When HfO₂ doped with 6.25% Mo (cation-site basis) in the polar orthorhombic Pca2_1 phase, with 3.12% cation vacancies (cation-site basis) as charge compensation (cell and ions relaxed to zero stress, single Hf₂₉Mo₂O₆₄ SQS cell) is calculated with HSE06 (remark: not checked against measurements), the computed energy gap (counting any defect levels) is 3.2 eV.

We ran r2SCAN+rVV10 on Er-doped zinc-blende GaN (25% of cations replaced) (cell and ions relaxed to zero stress, single Ga₃₆Er₁₂N₄₈ SQS cell) (remark: the same calculation in HSE06 missed its lab check; 4f levels left out) and found that its computed energy gap (counting any defect levels) is 2.2 eV.

We ran LDA on polar orthorhombic (Pca21) Hf0.5Zr0.5O2 with Sc on 6.25% of the cation sites and Ta on 6.25% of the cation sites (stress-free, one quasi-random Hf14Zr14Sc2Ta2O64 cell) (remark: not checked against measurements) and found that its computed energy gap (counting any defect levels) is 3.7 eV.

We ran HSE06 on r2SCAN+rVV10 geometries on monoclinic (P21/c) HfO2 with Zr on 25% of the cation sites, with the dopants filling adjacent cation planes in turn, normal to the polar phase's b axis (stress-free, Hf24Zr8O64 cell) and found that its computed energy gap (counting any defect levels) is 5.5 eV.

We ran HSE06 on r2SCAN+rVV10 geometries on monoclinic (P21/c) Hf0.5Zr0.5O2 with Ce on 6.25% of the cation sites (clamped to the polar phase's (111) plane at +3% biaxial strain, in its own lowest orientation, one quasi-random Hf15Zr15Ce2O64 cell) (remark: not checked against measurements) and found that its computed energy gap (counting any defect levels) is 4.2 eV.

We ran HSE06 on r2SCAN+rVV10 geometries on vacancy-compensated Gd-doped ZrO₂ in the antipolar Pbca structure, 6.25% Gd on cation sites, 1.56% V_O on O sites (εxx = εyy = +2% referred to the polar phase's (111) plane, this phase's own lowest-energy orientation, one SQS realization, Zr₃₀Gd₂O₆₃) (remark: not checked against measurements; 4f levels left out) and found that its computed energy gap (counting any defect levels) is 5.1 eV.

When the tetragonal (P42/nmc) phase of HfO₂ doped with Ba on 3.12% of cation sites, with 1.56% of the O sites vacant for charge compensation (εxx = εyy = -1% referred to the polar phase's (001) plane, this phase's own lowest-energy orientation, one SQS realization, Hf₃₁BaO₆₃) is calculated with LDA (remark: not checked against measurements; the tetragonal cell is distorted, and is tetragonal only on average), the computed energy gap (counting any defect levels) is 4.1 eV.

We ran DD-PBE0 on r2SCAN+rVV10 geometries on dysprosium- and fluorine-doped TiO₂ anatase (1 Dy in place of titanium and 1 F in place of oxygen in 8 formula units) (energetically most favorable arrangement found, stress-free monoclinic cell (Cm)) (remark: not checked against measurements; the anatase cell is probably only metastable; 4f levels left out) and found that its computed energy gap is 3.7 eV.